First-principles data

* OH on a (2×2)-O overlayer at fcc hollows on Pt(111), θ_O = 1/4 ML, 0.94 intact molecules per nm²: r2SCAN+rVV10 (remark: the program warned about an electronic state) shortest bond from adsorbate O to surface Pt 1.97 Å, largest change in O-H bond length on adsorption -0.006 Å